DFT results

At the r²SCAN+U+rVV10 level, WP$_{5}$O$_{15}$ (space group P2$_{1}$/m, monoclinic) shows a maximum local spin magnetic moment μ$_{spin}$ within a sphere of 0.43 Bohr magnetons and an E(best non-AM order) − E(best AM order) of -1.9 meV per magnetic atom. At the r²SCAN+rVV10 level, CsRhNpS3 (space group P21/m) shows a maximum local spin magnetic moment μ$_{spin}$ within a sphere of 3.16 Bohr magnetons. According to r²SCAN+rVV10, Br<sub>2</sub>Te<sub>2</sub>U (space group C2/m) has a maximum local spin magnetic moment μ$_{spin}$ within a sphere of 2.15 Bohr magnetons. According to r²SCAN+rVV10, Ca3Y3MnSe8 (space group R-3m) has a maximum local spin magnetic moment μ$_{spin}$ within a sphere of 4.48 Bohr magnetons. According to r²SCAN+rVV10, the cesium beryllium chromium selenide CsBeCrSe$_{3}$ (space group Cmcm, orthorhombic) has a maximum local spin magnetic moment μ$_{spin}$ within a sphere of 2.94 Bohr magnetons, an average spin splitting in the highest 1 eV of occupied states of 0.015 eV, a splitting between spin-up and spin-down bands averaged over the bottom 1 eV of empty states of 0.003 eV and an E(best non-AM order) − E(best AM order) of 0.0 meV per magnetic atom. At the r2SCAN meta-GGA level, the vanadium nickel germanide VNi$_{4}$Ge (space group C2/m, monoclinic) shows a maximum local spin magnetic moment μ$_{spin}$ within a sphere of 0.29 Bohr magnetons. At the r²SCAN+U+rVV10 level, WTeBr9 (space group P21/m) shows a maximum local spin magnetic moment μ$_{spin}$ within a sphere of 0.74 Bohr magnetons. At the r²SCAN+U level, the gallium titanium vanadium oxide GaTiV$_{2}$O$_{6}$ (space group R3, rhombohedral) shows a maximum local spin magnetic moment μ$_{spin}$ within a sphere of 2.00 Bohr magnetons. According to r2SCAN meta-GGA, the europium magnesium germanide EuMg$_{3}$Ge$_{3}$ (space group Cmcm, orthorhombic) has a maximum local spin magnetic moment μ$_{spin}$ within a sphere of 6.85 Bohr magnetons. At the r2SCAN meta-GGA level, intermetallic HfZr$_{4}$Fe$_{5}$ (space group P4/mmm, tetragonal) shows a maximum local spin magnetic moment μ$_{spin}$ within a sphere of 1.44 Bohr magnetons. At the r2SCAN meta-GGA level, FeGeOSe (space group Pca2$_{1}$, orthorhombic) shows a maximum local spin magnetic moment μ$_{spin}$ within a sphere of 3.08 Bohr magnetons and an E(best non-AM order) − E(best AM order) of -34 meV per magnetic atom. According to r2SCAN meta-GGA, Ce2NiGa10 (space group I4/mmm) has a maximum local spin magnetic moment μ$_{spin}$ within a sphere of 1.01 Bohr magnetons.